Calculated properties

crystal	space group	system	theory	remark	result
HCl/F-covered GaN(0001), 3 F per 4 top Ga	-	coverage 0.95 per nm², reacted: split into Cl (on Ga) and H (on F), 1 Cl-H bond opened	ωB97M-V//r²SCAN+rVV10	not checked against measurements; the slab has an unscreened polarization field; other products may be lower	reactive chemisorption energy, gas-phase reference (negative = exothermic) -1.44 eV
NiAl	Pm-3m	W migration by the vacancy mechanism, on Al's site, paired with a vacancy of Al, rich limits set by the pure elements or spontaneous vacancies, ignoring other compounds	RPBE on r²SCAN geometries	the same calculation in r2SCAN missed its lab check; diffusion in real samples may be far faster	diffusion activation energy at the equilibrium vacancy concentration under Ni-rich conditions 2.94 eV; diffusion activation energy at the equilibrium vacancy concentration under Al-rich conditions 3.98 eV
ligand-exchange intermediate for ZrCl4(g) + BH3(g) → ZrHCl3(g) + BH2Cl(g)	-	singlet, with both the old and the new bonds	ωB97M-V//ωB97X-D3(BJ)	not checked against measurements	relative enthalpy at 298 K (vs. separated reactants) -73.0 kJ mol⁻¹
Cu	Fm-3m	Ge on Cu's site	r2SCAN	the same calculation in PBEsol missed its lab check	relaxation volume 3.7 Å³; strain derivative of the formation energy under tensile biaxial strain in the (111) plane -48 meV/%; dE_f/dε (uniaxial stress ∥ [100], tensile ε > 0) -6 meV/%
a-InGaZnO4 (cooled at 270 K/ps) with interstitial H	-	168-atom sample no. 4	HISS	a learned potential made the glass; the activation energy is too high, to judge by measurements	minimax barrier for long-range diffusion starting at the lowest-energy site, charge state +1 1.56 eV
clean C54-TiSi2(001) surface	-	MoCl5 adsorbed on a full inhibitor layer of trimethoxy(propyl)silane (bound by Si(nPr)(OMe)3 → SiC5H13O2* + CH3O*; 1.3 per nm²), less one molecule per cell,, 1.57 nm² cell	transition-state theory on r²SCAN+rVV10	not checked against measurements; the slab has a lower form; with estimated vibrations	Ea(molecular desorption, 400 °C) in the Arrhenius rate law 7.92 eV; log10(ν_des / s⁻¹) for desorption of the intact molecule at 400 °C 19.4; log10[k_des,mol (s⁻¹)] at 250 °C -57.0; log10[k_des,mol (s⁻¹)] at 400 °C -39.9; log10[k_des,mol (s⁻¹)] at 550 °C -29.1
amorphous Ga-Zn-O with Ga:Zn = 2:1	-	Ga atom (bonded to 4 O at 1.80 to 1.87 Å) (the lower in coupling of 2 such), defect-free, quenched sample 1	r2SCAN	such values missed their lab check; a learned potential made the glass	NQCC C_Q for Ga-71 -13.4 MHz; asymmetry parameter η of the electric field gradient tensor 0.52
Os + Os system (two neutral atoms in free space)	-	lowest electronic state found, head-on collision, by centre-of-mass energy	scalar-relativistic LDA	not checked against measurements; lacks spin-orbit coupling, which matters here	minimum approach distance at an energy of 1 eV 1.658 angstrom; minimum approach distance at an energy of 3 eV 1.625 angstrom; minimum approach distance at an energy of 10 eV 1.539 angstrom; minimum approach distance at an energy of 30 eV 1.404 angstrom; minimum approach distance at an energy of 100 eV 1.201 angstrom
the gas-phase dissociation GeHFCl2⁻ → GeHCl2 + F⁻	-	-	ωB97M-V//ωB97X-D3(BJ)	not checked against measurements	ΔE_diss(0 K) 3.21 eV
amorphous 4:1:1 indium-gallium-zinc oxide	-	In atom (bonded to 6 O; 3.83 Å from the defect) at an O vacancy (charge 0; the missing O was bonded to 3 In and 1 Zn; nearest metals In at 1.9 Å, In at 2.0 Å, In at 2.4 Å, Zn at 2.7 Å and Ga at 3.6 Å)	HSE06 on r²SCAN geometries	such values missed their lab check, which had only other elements; a learned potential made the glass; it may ionize in a larger cell	¹¹⁵In quadrupole coupling C_Q (eQV_zz/h) 192 MHz
Si	-	Re at an interstitial site (Re_i), in its lowest form at each charge	DD-r²SCAN	-	diagonal component of the isotropic elastic dipole tensor, P11 = P22 = P33 (charge state 0, positive for lattice expansion) 0.1 eV
polar orthorhombic (Pca21) HfO2	-	(111) film at +3% biaxial strain, uniform polarization reversal with the polar and spacer layers swapping roles	PBEsol	the same calculation in r2SCAN+rVV10 missed its lab check; real films switch at far lower fields	forward intrinsic coercive field (maximum-slope estimate from the switching path) 11.6 MV/cm; intrinsic switching field from the maximum slope of the energy path, backward 11.1 MV/cm
CH3CHCH* → CH3CCH* + H* on the Al-terminated Al3Ti(110) surface	-	-	harmonic transition-state theory on r²SCAN+rVV10//rev-vdW-DF2	the same calculation in rev-vdW-DF2 missed its lab check on barriers	log10(kf/s⁻¹) at 200 °C 6.2; log10(kf/s⁻¹) at 300 °C 7.3; log10(kf/s⁻¹) at 400 °C 8.1; log10 kb (s⁻¹ per site, unit coverages) at 300 °C 7.0
α-cristobalite SiO2(101) with 4.9 single silanols per nm²	-	surface O atom (bonded to H and Si, and to Hf of the adsorbate; level with the adsorbate-free surface's top heavy atom) beside the adsorbed product of the step O-HfCl3* + MeOH → O-HfCl2(OMe)* + HCl (earlier: HfCl4 binds at O-H and loses Cl as HCl), coverage 0.61 per nm²	PBEsol ΔSCF on r²SCAN+rVV10 geometries	its lab check passed, but had no case like this; the product may have lower forms	O 1s core-electron binding energy (CEBE) from the adsorbate-free substrate's vacuum level on a scale anchored to one measured line 539.27 eV; ΔBE(O 1s) vs. the substrate peak 1.33 eV
amorphous 1:3:2 indium-gallium-zinc oxide	-	In atom (neighbours O at 2.04, 2.17, 2.25 and 2.40 Å; nearest metal Zn at 3.09 Å; 1.6 Å from the defect) with the most spin in its sphere at an O vacancy (charge +1; the missing O was bonded to 2 In and 1 Ga; nearest metals In at 1.6 Å, In at 2.3 Å, Ga at 2.8 Å, Zn at 3.3 Å and Ga at 3.4 Å)	r2SCAN	a learned potential made the glass; this form is never the stable one in HSE06	integrated s spin density within the atom's PAW sphere 0.141 electrons; np↑ − np↓ within the atomic PAW sphere 0.093 electrons; d spin density integrated over the atom's PAW sphere 0.002 electrons
W(110)/a-HfO2/W(110) stack with 6.2 additional O atoms per nm²	-	interface 1	HSE06	one small model of the interface; this method failed its lab check on electron barriers	hole barrier Φh (EF to oxide VBM) 4.11 eV
Al-substituted Ti site in an a-SiO2 stack with TiN(001) electrodes on both sides and 1.7 more O per square nanometre	-	in the electrode's outer plane at interface 1, at a site bonded to 5 N, 8.6×10¹³ per cm²	LAK	one site in one model	net Bader charge of the Al atom 2.52 e
dissociative electron attachment to gas-phase MoF3Cl3 yielding MoF3Cl2⁻ + Cl	-	-	CCSD(T)//ωB97X-D3(BJ)	not checked against measurements; a large triples correction	0 K thermochemical limit for the reaction -2.11 eV
third intermediate in the aqueous cleavage of the Si-N bond of Si(OSiH3)2(NH2)-NHSiH3 (a cluster model of silicon oxynitride) by HF2⁻	-	3 further explicit waters, etchant at 1 mol/L, associative path; at this point: adduct	ωB97M-V/SMD//B3LYP-D4	-	Wiberg bond index of the Si–N bond to the leaving group 0.46; central Si atomic charge (IAO) 1.85 e; intrinsic atomic orbital (IAO) charge of the departing nitrogen -0.95 e
gas-phase dissociation MgH(NMe2)⁻ → MgH⁻ + NMe2	-	-	ωB97M-V//ωB97X-D3(BJ)	not checked against measurements	ΔE_diss(0 K) 2.27 eV
short-circuited TiN(111)/Hf0.5Zr0.5O2(001)/TiN(111) capacitor with a polar Pca2_1 film and Ti-terminated electrodes	-	8 cation planes thick, ordered alloy, rock-salt TiN strained to fit the film, abrupt single-domain model, polarization counted from cubic fluorite, with 1/2 O removed for each outermost cation at its top interface, polarized toward the top interface	RPBE on r²SCAN+rVV10 geometries	not checked against measurements; the film became distorted at an interface; the reference film became distorted at an interface	electron barrier shift ΔΦe at the upper interface (nonstoichiometric minus stoichiometric) 0.10 eV
Si-terminated bare CoSi2(111) surface (outermost trilayer Si-Co-Si)	-	surface Co atom (bonded to 7 Si, and to Zn of the adsorbate; 0.6 Å below the adsorbate-free surface's top heavy atom; one of 2 alike) beside reacted ZnEt2 (split into C2H5Zn (on Co and Si) and C2H5 (on Si)), coverage 0.91 per nm²	PBEsol ΔSCF on r²SCAN+rVV10 geometries	its lab check passed, but had no case like this; other products may be lower	ΔBE(Co 2p3/2) vs. the substrate peak -0.27 eV
amorphous In-Zn-O with In:Zn = 1:1	-	O atom (bonded to 2 In and 1 Zn; 2.89 Å from the defect) at an O vacancy (charge +2; the missing O was bonded to 3 In and 1 Zn; nearest metals In at 2.1 Å, Zn at 2.5 Å, In at 2.6 Å, In at 2.6 Å and In at 3.5 Å)	LAK on r²SCAN geometries	such values missed their lab check; a learned potential made the glass; includes a lasting rearrangement of the glass	C_Q (e²qQ/h) of ¹⁷O 5.46 MHz
(100) HfF4 with one additional HfF4 unit	-	reaction Hf* + 4 F* + Zn(C2H5)2(g) → HfF3(C2H5)(g) + ZnF(C2H5)(g) at the added Hf atom (originally bonded to 6 F), 1.52 nm² cell	r²SCAN+rVV10	this method missed its lab check on which materials etch	overall reaction energy per atom removed 3.15 eV
the gas-phase dissociative ionization e⁻ + ZrBr2 → ZrBr + Br⁺ + 2 e⁻	-	-	CCSD(T)//ωB97X-D3(BJ)	not checked against measurements; a ground state's spin is unsure	0 K thermochemical limit for the reaction 16.45 eV
single gas-phase pair of neutral Ga and Sb atoms	-	lowest electronic state found, classical scattering by the repulsive part of the potential, by centre-of-mass energy	scalar-relativistic ωB97M-V	not checked against measurements	σm at 100 eV 4.47 Å²; σm at 300 eV 2.89 Å²; σm at 1000 eV 1.62 Å²; σm at 3000 eV 0.849 Å²
Σ3 (112)[1-10] symmetric tilt grain boundary in fcc Rh	-	-	PBEsol + Landauer transport	the same calculation in r2SCAN missed its lab check	area-specific resistance 0.386 fΩ m²; R̄ 47.0 %; G/A (Landauer) 1.218 ×10¹⁵ S/m²
Pca2₁ ZrO2 with 6.25% Fe on cation sites, compensated by vacancies on 1.56% of O sites	-	stress-free, one quasi-random Zr30Fe2O63 cell, uniform polarization reversal with the polar and spacer layers swapping roles	LDA	the same calculation in r2SCAN+rVV10 missed its lab check; real films switch at far lower fields	forward intrinsic coercive field (maximum-slope estimate from the switching path) 8.3 MV/cm; intrinsic switching field from the maximum slope of the energy path, backward 6.5 MV/cm
oxidation by H2O2 in water of the Ge–Si bond in SiGe under native oxide (modeled as a Ge(OSiH3)(SiH3)2-SiH3 cluster)	-	3 further explicit waters, etchant at 1 mol/L, multistep oxidation	LC-ωPBE-D3(BJ)/SMD//B3LYP-D4	this method missed its lab check; the change with temperature is unreliable; ωB97M-V's barriers for Ge and SiGe are far above those from measured etch rates	log10 of the Eyring rate constant per bond (s⁻¹) at 80 °C and 1 M etchant -7.7
single gas-phase pair of neutral Al and Ir atoms	-	lowest electronic state found, spin-unrestricted	scalar-relativistic r²SCAN	-	⟨S²⟩ value at R = 2 Å 2.05
antiperovskite Ni3CdN	-	r2SCAN structure	r²SCAN with spin–orbit coupling	-	ρ₀λ product (constant mean free path approximation) 13.8 ×10⁻¹⁶ Ω m²
amorphous 3:1:1 indium-gallium-zinc oxide	-	O atom (neighbours In at 2.08 Å (which has 5 O), In at 2.11 Å (6 O), In at 2.16 Å (5 O)), defect-free, quenched sample 3, 1 eV broadening, energy scale calibrated to ZnO's measured peak	r²SCAN with half a core hole	such values missed their lab check; a learned potential made the glass	O K-edge onset energy (σ = 0.25 Mb) 531.25 eV; center of mass of the O K-edge XAS spectrum between 528 and 548 eV 538.17 eV; position of the 1st of 3 absorption peaks at the O K edge 533.1 eV; O K-edge XAS peak position (peak 2 of 3) 536.9 eV; hν at O K-edge XAS peak 3 of 3 543.7 eV